DFT results

| Compound | Case | Theory | Remark | Result |
|---|---|---|---|---|
| Hf(OEt)4 adsorbed on hydroxylated monoclinic ZrO2(-111), with 4.5 bridging OH per nm² | molecularly adsorbed at 0.56 per nm² | RPBE-D3//r²SCAN+rVV10 | not checked against measurements; counts from the monomer, though the vapour can be largely dimers; a bond of the surface opens | energy of adsorption, negative when adsorption is favorable -3.38 eV |
| SiMe3(OMe) adsorbed on bare α-Al2O3(0001) | molecularly adsorbed at 0.73 per nm² | rev-vdW-DF2//r²SCAN+rVV10 | not checked against measurements; at best metastable, as a reacted form is lower in r2SCAN+rVV10 | energy of adsorption, negative when adsorption is favorable -1.80 eV |
| adsorbed NH3 on the NH-terminated TiN(111) surface, with NH groups occupying all of the next N positions | molecularly adsorbed at 1.08 per nm² | r²SCAN+rVV10 | not checked against measurements; an idealized termination | energy of adsorption, negative when adsorption is favorable -0.23 eV |
| C2H4 adsorbed on Al/Rh-terminated RhAl(110) | - | rev-vdW-DF2 | this method missed its lab check | E_ad (negative = bound) -1.10 eV; E_form using CH4 gas and H2 gas as references 1.25 eV |
| Sn(NMe2)4 adsorbed on a free monolayer of MoS2, with one top S in 16 missing | molecularly adsorbed at 0.72 per nm² | RPBE-D3//r²SCAN+rVV10 | not checked against measurements | energy of adsorption, negative when adsorption is favorable -0.87 eV |
| HCOOH on F-terminated wurtzite ZnO(10-10), 11.9 F per nm² | molecularly adsorbed at 0.75 per nm² | ωB97M-V//r²SCAN+rVV10 | not checked against measurements; the surface is metastable, as it has a lower form; at best metastable, as a reacted form is lower in r2SCAN+rVV10 | energy of adsorption, negative when adsorption is favorable -1.14 eV |
| SiHMe3 adsorbed on bare Si(100), with buckled dimers (p(2×2)) | molecularly adsorbed at 0.85 per nm² | r²SCAN+rVV10 | this method missed its lab check | energy of adsorption, negative when adsorption is favorable -0.89 eV |
| HF adsorbed on bare Ge(111), with adatoms and rest atoms (2×2) | coverage 0.60 per nm², intact | HSE06-D3//r²SCAN+rVV10 | the same calculation in r2SCAN+rVV10 missed its lab check | energy of adsorption, negative when adsorption is favorable -0.31 eV |
| atomic Cl adsorbed on fluorinated hexagonal La2O3(0001), with 15.0 F per nm² | coverage of 0.83 × 10¹⁴ cm⁻² | HSE06-D3//r²SCAN+rVV10 | not checked against measurements; one of several forms of this termination; the surface is metastable, as it has a lower form | energy of adsorption, negative when adsorption is favorable -1.23 eV; adsorption energy using one-half the total energy of free Cl2 as the zero 0.09 eV |
| [Al(N(CH3)2)2Cl] adsorbed on the Al3Sc(111) slab with both Al and Sc in its terminating layer | - | rev-vdW-DF2 | this method missed its lab check | E_ad (negative = bound) -2.13 eV; ΔE_f (vs. Al(s), CH4(g), NH3(g), HCl(g), H2(g)) 0.05 eV |
| cyclo[CH2CH2CH2CH2CH2CH2CHCH] adsorbate on IrSi(011) with Si termination (axes b < a < c) | - | optB88-vdW//rev-vdW-DF2 | the same calculation in rev-vdW-DF2 missed its lab check | E_ad (negative = bound) -1.40 eV; E_form using CH4 gas and H2 gas as references 5.43 eV |
| RuCp2 adsorbed on aminated monoclinic HfO2(001), with 3.8 bridging NH2 and 3.8 bridging OH per nm² | molecularly adsorbed at 0.95 per nm² | HSE06-D3//r²SCAN+rVV10 | not checked against measurements; the surface is metastable, as it has a lower form | energy of adsorption, negative when adsorption is favorable -0.84 eV |
| ZrCp(NMe2)3 adsorbed on 4H-SiC(0001), with one OH on each top Si atom | molecularly adsorbed at 1.02 per nm² | r²SCAN+rVV10 | not checked against measurements; an idealized termination | energy of adsorption, negative when adsorption is favorable -0.83 eV |
| Ru(tmm)(CO)3 adsorbed on Ru(0001) precovered with 7.5 H per nm² | 1.59 nm² cell, tmm: trimethylenemethane | optB88-vdW//rev-vdW-DF2 | the same calculation in rev-vdW-DF2 missed its lab check on clean surfaces; an adsorbed state may be short-lived | E_ad (negative = bound) -2.93 eV; change in adsorbate binding energy from the clean surface (positive = weakened, negative = strengthened) 0.28 eV |
| RuO4 on the bare copper (111) surface | molecularly adsorbed at 1.14 per nm² | RPA@PBEsol//r²SCAN+rVV10 | not checked against measurements | energy of adsorption, negative when adsorption is favorable -3.27 eV |
| HCOOH adsorbed on Mo(110) precovered with 2.7 CH2CHCH2 per nm² | 1.12 nm² cell | rev-vdW-DF2 | this method missed its lab check on clean surfaces | E_ad (negative = bound) -1.31 eV; change in adsorbate binding energy from the clean surface (positive = weakened, negative = strengthened) 0.38 eV |